First-principles data

Crystal & Symmetry & System & Theory & Remark & Result \\
\hline
normal-density amorphous SiO2 generated by bond switching & - & one H2O molecule, lowest-energy solute site in one amorphous cell, centred 2.93 Å from the nearest atom of the solute-free host, minimum solute–host separation r(H–O) = 2.04 Å & r²SCAN+rVV10 & not checked against measurements; the glass is a bond-switching model & solution energy E_sol (gas-phase reference, negative = bound) -0.57 eV; zero-point correction to the dissolution energy 0.08 eV \\
phosphosilicate glass with one P to eight Si (modelled as Si32P4O74) & - & one N2 molecule, at one cell's lowest site, centred 2.73 Å from the nearest atom of the undisturbed glass, closest contact N to O 2.74 Å & r²SCAN on r²SCAN+rVV10 geometries & not checked against measurements; the glass is a bond-switching model & solution energy E_sol (gas-phase reference, negative = bound) 0.05 eV \\
an extra Ir atom in amorphous HfO2 & - & charge -1, Fermi level at mid-gap, mean over cells' lowest sites & PBEsol on r²SCAN geometries & not checked against measurements; a learned potential made the glass; the glass settled further in some cells & formation energy in the Ir-rich limit (bulk Ir reference) 3.80 eV; solution energy with a gas-phase Ir atom as reference -4.58 eV \\
extra magnesium atom in amorphous SiOₓ where x = 1.5 & - & charge state +1, E_F at midgap, averaged over the lowest-energy site of each cell & r²SCAN & not checked against measurements; the glass is a bond-switching model; the glass settled further in some cells & formation energy in the Mg-rich limit (bulk Mg reference) 1.21 eV; solution energy with a gas-phase Mg atom as reference -0.50 eV \\
interstitial Ca in a-SiCN:H with 39 at.% H & - & charge state +1, E_F at midgap, averaged over the lowest-energy site of each cell & r²SCAN & not checked against measurements; the glass is a bond-switching model; charge or spin leaves the guest in some cells; the glass settled further in some cells & formation energy in the Ca-rich limit (bulk Ca reference) 0.16 eV; solution energy with a gas-phase Ca atom as reference -1.94 eV \\
amorphous Si36F8O68 representing fluorosilicate glass (SiOF) with 7 at.% F & - & one Cl2 molecule, lowest-energy solute site in one amorphous cell, centred 2.92 Å from the nearest atom of the solute-free host, minimum solute–host separation r(Cl–O) = 3.16 Å & r²SCAN+rVV10 & not checked against measurements; the glass is a bond-switching model & solution energy E_sol (gas-phase reference, negative = bound) -0.53 eV; zero-point correction to the dissolution energy 0.02 eV \\
Cu atom dissolved interstitially in amorphous MgAl2O4 & - & charge state +1, E_F at midgap, averaged over the lowest-energy site of each cell & r²SCAN+rVV10 on r²SCAN geometries & not checked against measurements; a learned potential made the glass & formation energy in the Cu-rich limit (bulk Cu reference) 1.24 eV; solution energy with a gas-phase Cu atom as reference -2.89 eV \\
Rh atom dissolved interstitially in amorphous Hf41Si11N48 & - & geometry-optimized from the largest cavities, site average & RPBE on r²SCAN geometries & not checked against measurements; a learned potential made the glass & formation energy in the Rh-rich limit (bulk Rh reference) -0.50 eV \\
magnesium interstitial in amorphous hydrogenated silicon, 10 at.% hydrogen & - & charge state +1, E_F at midgap, averaged over the lowest-energy site of each cell & DD-PBE0 on r²SCAN geometries & not checked against measurements; a learned potential made the glass; charge or spin leaves the guest in some cells; the glass settled further in some cells & solution energy with a gas-phase Mg atom as reference -1.18 eV \\
an extra Cu atom in amorphous MgSiO3 & - & charge +2, Fermi level at mid-gap, mean over cells' lowest sites & r²SCAN+rVV10 on r²SCAN geometries & not checked against measurements; a learned potential made the glass; the glass settled further in some cells & formation energy in the Cu-rich limit (bulk Cu reference) 2.57 eV; solution energy with a gas-phase Cu atom as reference -1.56 eV \\
an extra Bi atom in organosilicate glass (SiCOH) with CH2 as a quarter of its bridges & - & charge +1, Fermi level at mid-gap, mean over cells' lowest sites & r²SCAN+rVV10 on r²SCAN geometries & not checked against measurements; the glass is a bond-switching model & formation energy in the Bi-rich limit (bulk Bi reference) 2.86 eV; solution energy with a gas-phase Bi atom as reference 0.32 eV \\
IrSi (iridium silicide) & No. 62 & H in an interstitial position (H_{i}), most stable site without zero-point energy, H next to 2 Ir and 2 Si, H taken from H2 gas & r²SCAN & not checked against measurements & E_sol (no ZPE) 0.61 eV \\